First-principles data

At the DFT-r2SCAN level, Rb2Pt(H2O2)(CN)4 [C2/c] shows an electron effective mass of 0.59 electron masses.

According to r2SCAN+rVV10, tungsten dioxydifluoride [Cc] has an electron effective mass of 0.88 electron masses.

According to DFT-r2SCAN, AmB4O7 [Pmn21] has an electron effective mass of 1.00 electron masses.

According to r2SCAN+U, NiV2Te2O10 [P-1] has an electron effective mass of 4.90 electron masses.